| compound | system | functional | remark | ¹⁷O quadrupolar coupling constant C_Q [MHz] |
|---|---|---|---|---|
| a-InGaZnO4 | O atom (bonded to 2 In, 1 Ga and 1 Zn; 2.40 Å from the defect) at an O vacancy (charge +2; the missing O was bonded to 2 In, 1 Ga and 1 Zn; nearest metals Ga at 2.2 Å, Zn at 2.4 Å, In at 2.4 Å, In at 3.0 Å and Zn at 3.4 Å) | HSE06 on r2SCAN geometries | such values missed their lab check; a learned potential made the glass | 4.68 |
| a-In-Ga-O (cation ratio In:Ga = 1:2) | O atom (bonded to 2 In and 1 Ga; 3.94 Å from the defect) at interstitial H (charge +1; as a hydroxyl; nearest metals Ga at 2.4 Å, In at 2.5 Å, Ga at 2.6 Å, In at 2.7 Å and Ga at 2.8 Å) | LAK on r2SCAN geometries | such values missed their lab check; a learned potential made the glass | 5.03 |